Sc diffusion in bulk fcc Rh by RPBE (remark: the same calculation in r2SCAN missed its lab check) => activation energy for diffusion (including any defect formation energy) 3.25 eV
B diffusion in fcc Ir along the Σ3 (111) symmetric tilt grain boundary with tilt axis [1-10] by RPBE (remark: the same calculation in r2SCAN missed its lab check) => activation energy for diffusion along [1-10] (including any defect formation energy) 1.67 eV, activation energy for diffusion along [11-2] (including any defect formation energy) 1.67 eV, activation energy difference relative to bulk diffusion, along the easiest direction -0.59 eV, difference between grain-boundary and bulk activation energies plus segregation energy (lowest-barrier direction) -0.57 eV
Zn diffusion along the Σ9 (114)[1-10] STGB in bcc Mo by RPBE (remark: the same calculation in r2SCAN missed its lab check) => activation energy for diffusion along [1-10] (including any defect formation energy) 1.91 eV, activation energy for diffusion along [22-1] (including any defect formation energy) 2.77 eV, activation energy difference relative to bulk diffusion, along the easiest direction -2.01 eV, difference between grain-boundary and bulk activation energies plus segregation energy (lowest-barrier direction) -2.56 eV
Mg migration in bulk Cu by rev-vdW-DF2 (remark: the same calculation in r2SCAN missed its lab check) => activation energy for diffusion (including any defect formation energy) 1.68 eV
Cu migration in bulk Ru by RPBE+D4 (remark: the same calculation in r2SCAN missed its lab check) => activation energy for diffusion (including any defect formation energy) 5.17 eV